Simulation summary

rhombohedral BaTiO3 in R3m, interstitial Cr by r2SCAN (remark: a lower state may be missing) → number of unpaired electrons (q = +6) 0.0, number of unpaired electrons (q = +5) 1, number of unpaired electrons (q = +4) 2, number of unpaired electrons (q = +3) 3, number of unpaired electrons (q = +2) 4, local magnetic moment on the Cr atom in charge state +5, within its PAW sphere 1.01 Bohr magnetons
amorphous InGaZnO4 with a low mass density of 4.75 g cm⁻³, In atom (bonded to 5 O; 3.35 Å from the defect) at an O vacancy (charge +2; the missing O was bonded to 1 In, 1 Ga and 1 Zn; nearest metals Ga at 2.1 Å, In at 2.5 Å, Zn at 2.5 Å, In at 3.3 Å and Ga at 3.4 Å) by LAK on r²SCAN geometries (remark: such values missed their lab check, which had only other elements; a learned potential made the glass) → ¹¹⁵In nuclear quadrupole coupling constant (C_Q) -137 MHz
cubic magnesium oxide (MgO) in Fm-3m, substitutional sodium on the magnesium site, minimum-energy configuration at every charge state by HSE06 (remark: not checked against measurements) → V_rel (q = 0) 5.8 Å^3
reaction PH2(SH)(g) + e⁻ → PH2(g) + SH⁻(g) by B2GP-PLYP-D3(BJ)//ωB97X-D3(BJ) (remark: not checked against measurements) → thermochemical threshold E_th(0 K) 0.53 eV
amorphous In-Ga oxide (In:Ga = 3:1), O atom (of a hydroxyl; neighbours In at 2.19 Å (which has 6 O), In at 2.29 Å (6 O), In at 2.33 Å (6 O); H at 0.992 Å; 0.99 Å from the defect) at interstitial H (charge +1; as a hydroxyl; nearest metals In at 2.7 Å, In at 2.8 Å, In at 2.8 Å, In at 3.0 Å and In at 3.0 Å), 1 eV broadening, energy scale calibrated to ZnO's measured peak by r²SCAN with half a core hole (remark: such values missed their lab check; a learned potential made the glass; includes a lasting rearrangement of the glass) → oxygen K-edge XAS onset (0.25 Mb cross-section threshold) 532.54 eV, E_centroid (O K-edge XAS, 528–548 eV) 539.81 eV, O K-edge NEXAFS peak position (1st of 2) 534.5 eV, energy position of oxygen K-edge XANES peak 2 of 2 540.1 eV
Nb-segregated Mo(001)/TiN(001) coincidence interface, most open Mo site, solute density 1/0.79 nm⁻², coincidence cell 8:9, twist 45°, ε(TiN) = -0.7%, -0.7% by r2SCAN (remark: not checked against measurements; an idealized interface, with no sites tried inside the TiN) → solute segregation energy, referenced to a substitutional site in bulk Mo (negative values favour segregation) -0.58 eV
the aqueous oxidation of the Ga-As bond of Ga(OH)2(H2O)-AsH2 (a cluster model of GaAs) by Br2, 3 further explicit waters, etchant at 1 mol/L, multistep oxidation by ωB97M-V/C-PCM//B3LYP-D4 (remark: this method missed its lab check; no saddle was found, so a constrained structure stands in for it; includes the metal's uptake of water; the metal may hold too few waters) → Gibbs energy of the first transition state relative to the separated reactants (As-Br forms and Br-Br breaks, 25 °C) 3.9 kJ/mol
a-SiO2 slab with 4.1 surface OH per nm², trichloro(cyclopentadienyl)hafnium adsorbed on a full inhibitor layer of acetic acid (bound by AcOH + OH* → C2H3O2* + H2O; 3.4 per nm²), less one molecule per cell,, surface cell area 1.45 nm², p = 10 Pa by transition-state theory on HSE06-D3(BJ)//r²SCAN+rVV10 (remark: not checked against measurements; one patch of a glass that a learned potential made; the slab has a lower form; with estimated vibrations) → log10 θ_eq of the intact molecule at 250 °C, neglecting reactions -4.9
O-covered Al(100) at a coverage of 0.8 O atoms/nm², starting from the clean surface, removal of one surface atom as AlO(g), lateral cell area of 1.27 nm² by RPBE//r²SCAN+rVV10 (remark: not checked against measurements; a rebuilt layer, which a real surface needn't reach; an upper bound) → energy cost of removal at the easiest site found, with any ligands abstracted from the surface 4.89 eV
Mo(110)-(2×1) with 0.5 ML of O in threefold hollow sites, surface Mo atom (bonded to H, O and 10 Mo, and to O of the adsorbate; 1.1 Å below the adsorbate-free surface's top heavy atom) beside reacted CF3COOH (split into C2F3O2 (on Mo) and H (on Mo)), adsorption density 0.89 nm⁻² by RPBE ΔSCF on r²SCAN+rVV10 geometries (remark: its lab check passed, but had no case like this; other products may be lower) → Mo 3d5/2 binding energy (referenced to the Fermi level, calibrated to one measured line) 228.17 eV, Mo 3d5/2 CLS relative to the substrate component 0.28 eV
formation of [Ba(H3SiO4)(H2O)7]⁺ from [Ba(H2O)9]²⁺ and H3SiO4⁻ with release of 2 H2O in aqueous solution, ligand, in any protonation state: silicate by ωB97M-V/C-PCM//B3LYP-D4 with no outer waters (remark: the same calculation in ωB97M-V/SMD missed its lab check) → log₁₀ K_bind (25 °C) 7.5
thermal Ru ALD on Ru(10-15) using (ethylbenzene)(1,3-butadiene)Ru(0) and O3, doses: 10 Pa for 2 s then 100 Pa for 10 s, with 5 s purges, PhEt: ethylbenzene by a mean-field microkinetic model on optB88-vdW//rev-vdW-DF2 (worse than guessing on published processes) (remark: this model missed its lab check; every site acts as a step edge in the model; the precursor already loosens a ligand as it lands; the model has no sink for the precursor's carbon, so any that stays limits growth; saturation is unsure, as dense layers rebuild the surface; no growth of Ru, with solid RuO2 favoured; that may be false, as this functional puts deposition too far uphill; the lack of growth may be false, as a ligand can't leave in the model) → net Ru growth per cycle at 100 °C 0.00 atoms/nm²